Calculated properties

formula & symmetry & case & functional & remark & result & expt. \\
\hline
fluorite calcium fluoride & - & temperature: 300 & Boltzmann equation in the hybrid HSE06 & - & HSE06-BTE ⟨κ$_l$⟩ at room temperature 8.17 W/m-K; HSE06 Boltzmann-transport lattice thermal conductivity κ$_l$ along the poorest-conducting direction at room temperature 8.17 W/m-K; ratio of maximum to minimum directional lattice thermal conductivity at room temperature from the Boltzmann transport equation with HSE06 1.00; average phonon linewidth-to-frequency ratio at room temperature from the Boltzmann transport equation with HSE06 3.53 %; proportion of lattice thermal conductivity due to interband phonon tunnelling at room temperature (Boltzmann transport, HSE06) 6.83 % & thermal conductivity = 9.7 W/(m K) (fluorite, 300 K) \\
monoclinic BaCoN$_2$Sr & C2/m & temperature: 300 & Boltzmann equation in the hybrid HSE06 & without scattering by spins & HSE06-BTE ⟨κ$_l$⟩ at room temperature 1.51 W/m-K; HSE06 Boltzmann-transport lattice thermal conductivity κ$_l$ along the poorest-conducting direction at room temperature 1.24 W/m-K; ratio of maximum to minimum directional lattice thermal conductivity at room temperature from the Boltzmann transport equation with HSE06 1.49 & - \\
orthorhombic KLi$_2$P & Pmmn & temperature: 300 & Boltzmann equation in the hybrid HSE06 & - & HSE06-BTE ⟨κ$_l$⟩ at room temperature 2.91 W/m-K; HSE06 Boltzmann-transport lattice thermal conductivity κ$_l$ along the poorest-conducting direction at room temperature 1.59 W/m-K; ratio of maximum to minimum directional lattice thermal conductivity at room temperature from the Boltzmann transport equation with HSE06 2.92; average phonon linewidth-to-frequency ratio at room temperature from the Boltzmann transport equation with HSE06 2.60 %; proportion of lattice thermal conductivity due to interband phonon tunnelling at room temperature (Boltzmann transport, HSE06) 5.00 % & - \\
hexagonal BCa$_3$O$_3$Sb & P6$_3$/mmc & temperature: 300 & Boltzmann equation in the hybrid HSE06 & - & HSE06-BTE ⟨κ$_l$⟩ at room temperature 2.23 W/m-K; HSE06 Boltzmann-transport lattice thermal conductivity κ$_l$ along the poorest-conducting direction at room temperature 2.11 W/m-K; ratio of maximum to minimum directional lattice thermal conductivity at room temperature from the Boltzmann transport equation with HSE06 1.17; average phonon linewidth-to-frequency ratio at room temperature from the Boltzmann transport equation with HSE06 5.83 %; proportion of lattice thermal conductivity due to interband phonon tunnelling at room temperature (Boltzmann transport, HSE06) 12.90 % & - \\
cadmium telluride & - & temperature: 300 & Boltzmann equation in the hybrid HSE06 & - & HSE06-BTE ⟨κ$_l$⟩ at room temperature 6.83 W/m-K; HSE06 Boltzmann-transport lattice thermal conductivity κ$_l$ along the poorest-conducting direction at room temperature 6.83 W/m-K; ratio of maximum to minimum directional lattice thermal conductivity at room temperature from the Boltzmann transport equation with HSE06 1.00; average phonon linewidth-to-frequency ratio at room temperature from the Boltzmann transport equation with HSE06 2.21 %; proportion of lattice thermal conductivity due to interband phonon tunnelling at room temperature (Boltzmann transport, HSE06) 1.39 % & thermal conductivity = 5.85 W/(m K) (sphalerite, 300 K) \\
orthorhombic GaP$_3$Sr$_3$ & Cmce & temperature: 300 & Boltzmann equation in the hybrid HSE06 & - & HSE06-BTE ⟨κ$_l$⟩ at room temperature 2.23 W/m-K; HSE06 Boltzmann-transport lattice thermal conductivity κ$_l$ along the poorest-conducting direction at room temperature 1.99 W/m-K; ratio of maximum to minimum directional lattice thermal conductivity at room temperature from the Boltzmann transport equation with HSE06 1.25; average phonon linewidth-to-frequency ratio at room temperature from the Boltzmann transport equation with HSE06 2.31 %; proportion of lattice thermal conductivity due to interband phonon tunnelling at room temperature (Boltzmann transport, HSE06) 10.68 % & - \\
SrCu2O3 & Cmmm & temperature: 300 & Boltzmann equation in the hybrid HSE06 & without scattering by spins & HSE06-BTE ⟨κ$_l$⟩ at room temperature 7.82 W/m-K; HSE06 Boltzmann-transport lattice thermal conductivity κ$_l$ along the poorest-conducting direction at room temperature 4.27 W/m-K; ratio of maximum to minimum directional lattice thermal conductivity at room temperature from the Boltzmann transport equation with HSE06 2.56 & - \\
orthorhombic As$_3$Ga$_5$Te$_3$ & Pmm2 & temperature: 300 & Boltzmann equation in the hybrid HSE06 & k-mesh untested & HSE06-BTE ⟨κ$_l$⟩ at room temperature 5.64 W/m-K; HSE06 Boltzmann-transport lattice thermal conductivity κ$_l$ along the poorest-conducting direction at room temperature 3.30 W/m-K; ratio of maximum to minimum directional lattice thermal conductivity at room temperature from the Boltzmann transport equation with HSE06 2.97 & - \\
monoclinic LiS$_3$SbSr & P2$_1$/c & temperature: 300 & Boltzmann equation in the hybrid HSE06 & - & HSE06-BTE ⟨κ$_l$⟩ at room temperature 1.22 W/m-K; HSE06 Boltzmann-transport lattice thermal conductivity κ$_l$ along the poorest-conducting direction at room temperature 1.08 W/m-K; ratio of maximum to minimum directional lattice thermal conductivity at room temperature from the Boltzmann transport equation with HSE06 1.30; average phonon linewidth-to-frequency ratio at room temperature from the Boltzmann transport equation with HSE06 4.24 %; proportion of lattice thermal conductivity due to interband phonon tunnelling at room temperature (Boltzmann transport, HSE06) 16.34 % & - \\
tetragonal AgInMg$_2$Te$_4$ & I$\bar{4}$2m & temperature: 300 & Boltzmann equation in the hybrid HSE06 & - & HSE06-BTE ⟨κ$_l$⟩ at room temperature 3.26 W/m-K; HSE06 Boltzmann-transport lattice thermal conductivity κ$_l$ along the poorest-conducting direction at room temperature 3.22 W/m-K; ratio of maximum to minimum directional lattice thermal conductivity at room temperature from the Boltzmann transport equation with HSE06 1.02; average phonon linewidth-to-frequency ratio at room temperature from the Boltzmann transport equation with HSE06 1.46 % & - \\
HT-clinoenstatite magnesium metasilicate & - & temperature: 300 & Boltzmann equation in the hybrid HSE06 & - & HSE06-BTE ⟨κ$_l$⟩ at room temperature 7.49 W/m-K; HSE06 Boltzmann-transport lattice thermal conductivity κ$_l$ along the poorest-conducting direction at room temperature 5.54 W/m-K; ratio of maximum to minimum directional lattice thermal conductivity at room temperature from the Boltzmann transport equation with HSE06 1.96; average phonon linewidth-to-frequency ratio at room temperature from the Boltzmann transport equation with HSE06 1.67 %; proportion of lattice thermal conductivity due to interband phonon tunnelling at room temperature (Boltzmann transport, HSE06) 8.51 % & MgSiO3 (enstatite, Pbca): thermal conductivity = 4.47 W/(m K) (293 K) \\
monoclinic As$_2$BaMn$_2$O$_9$ & C2 & temperature: 300 & Boltzmann equation in the hybrid HSE06 & without scattering by spins & HSE06-BTE ⟨κ$_l$⟩ at room temperature 2.55 W/m-K; HSE06 Boltzmann-transport lattice thermal conductivity κ$_l$ along the poorest-conducting direction at room temperature 1.44 W/m-K; ratio of maximum to minimum directional lattice thermal conductivity at room temperature from the Boltzmann transport equation with HSE06 2.53 & - \\
chalcopyrite silver gallium sulfide & - & temperature: 300 & Boltzmann equation in the hybrid HSE06 & - & HSE06-BTE ⟨κ$_l$⟩ at room temperature 1.50 W/m-K; HSE06 Boltzmann-transport lattice thermal conductivity κ$_l$ along the poorest-conducting direction at room temperature 1.41 W/m-K; ratio of maximum to minimum directional lattice thermal conductivity at room temperature from the Boltzmann transport equation with HSE06 1.10; average phonon linewidth-to-frequency ratio at room temperature from the Boltzmann transport equation with HSE06 3.48 %; proportion of lattice thermal conductivity due to interband phonon tunnelling at room temperature (Boltzmann transport, HSE06) 7.53 % & thermal conductivity = 0.015 W/(cm K) (chalcopyrite) \\
orthorhombic HfPS & Immm & temperature: 300 & Boltzmann equation in the hybrid HSE06 & without scattering by electrons; metallic, and in good metals electrons carry most of the heat; the lattice part leaves out scattering by electrons, so may be too high & HSE06-BTE ⟨κ$_l$⟩ at room temperature 18.73 W/m-K; HSE06 Boltzmann-transport lattice thermal conductivity κ$_l$ along the poorest-conducting direction at room temperature 13.49 W/m-K; ratio of maximum to minimum directional lattice thermal conductivity at room temperature from the Boltzmann transport equation with HSE06 1.59 & - \\
Rb2Te3 & Pnma & temperature: 300 & Boltzmann equation in the hybrid HSE06 & - & HSE06-BTE ⟨κ$_l$⟩ at room temperature 0.31 W/m-K; HSE06 Boltzmann-transport lattice thermal conductivity κ$_l$ along the poorest-conducting direction at room temperature 0.24 W/m-K; ratio of maximum to minimum directional lattice thermal conductivity at room temperature from the Boltzmann transport equation with HSE06 1.47; average phonon linewidth-to-frequency ratio at room temperature from the Boltzmann transport equation with HSE06 5.70 %; proportion of lattice thermal conductivity due to interband phonon tunnelling at room temperature (Boltzmann transport, HSE06) 33.79 % & - \\
monoclinic tin(IV) selenate & C2/c & temperature: 300 & Boltzmann equation in the hybrid HSE06+D3 & - & HSE06-BTE ⟨κ$_l$⟩ at room temperature 1.81 W/m-K; HSE06 Boltzmann-transport lattice thermal conductivity κ$_l$ along the poorest-conducting direction at room temperature 0.67 W/m-K; ratio of maximum to minimum directional lattice thermal conductivity at room temperature from the Boltzmann transport equation with HSE06 5.45; average phonon linewidth-to-frequency ratio at room temperature from the Boltzmann transport equation with HSE06 2.59 %; proportion of lattice thermal conductivity due to interband phonon tunnelling at room temperature (Boltzmann transport, HSE06) 10.73 % & - \\